According to DFT-LDA, a two-dimensional structure of SeTeV (remark: doubtful: it includes the strain energy of another functional's geometry) has an enthalpy of formation of -0.4 eV atom⁻¹.
According to PET-OMat-S (machine-learned potential), In2PSb (R-3m) has an enthalpy of formation of 0.0 eV atom⁻¹.
According to MACE-MPA-0 (machine-learned potential), AgCu5Sn2 (Pmm2) has an enthalpy of formation of 0.0 eV atom⁻¹.
According to RPBE, GaAs (P63/mmc) has an enthalpy of formation of 0.0 eV atom⁻¹. Experiment gives GaAs (F-43m) a formation enthalpy of -71 kJ/mol, or -0.368 eV/atom (298 K).
According to revPBE, Ni3SbSn3 (Cm) (remark: doubtful: it includes the strain energy of another functional's geometry) has an enthalpy of formation of -0.2 eV atom⁻¹.
According to PET-OMat-S (machine-learned potential), HgMgSeTe (P4/mmm) has an enthalpy of formation of -0.5 eV atom⁻¹.
At the DFT (PBEsol) level, Bi2Sn3 (Pn-3m) shows an enthalpy of formation of 0.2 eV atom⁻¹.
According to PBE+rVV10L, ordered W0.5Mo0.5 (Cmmm) (remark: doubtful: it includes the strain energy of another functional's geometry) has an enthalpy of formation of 0.0 eV atom⁻¹.
According to PBEsol+D3(BJ), GaIn5N6 (P3m1) (remark: doubtful: it includes the strain energy of another functional's geometry) has an enthalpy of formation of -0.1 eV atom⁻¹.
According to MACE-MPA-0 (machine-learned potential), NbAl2 (Fddd) has an enthalpy of formation of -0.3 eV atom⁻¹.
At the optB86b-vdW level, Ge3IrNi3Si (Pm) (remark: doubtful: it includes the strain energy of another functional's geometry) shows an enthalpy of formation of -0.4 eV atom⁻¹.
At the PET-OMat-S+D3(BJ) (machine-learned potential) level, MoSeTe (R3m) shows an enthalpy of formation of -0.5 eV atom⁻¹.
At the AM05 level, Ba2O6TiZr (P4/mmm) shows an enthalpy of formation of -3.3 eV atom⁻¹.
At the r²SCAN+rVV10 level, GePb7Sn4 (Cm) (remark: doubtful: it includes the strain energy of another functional's geometry) shows an enthalpy of formation of 0.2 eV atom⁻¹.
According to MACE-MPA-0+D3(BJ) (machine-learned potential), Ge2HfO8Sn (Cmm2) has an enthalpy of formation of -2.3 eV atom⁻¹.
At the DFT (PBEsol) level, SiV3 (P63/mmc) shows an enthalpy of formation of -0.3 eV atom⁻¹. As measured, SiV3 (cubic, Pm-3n) has a formation enthalpy of -150.7 kJ/mol.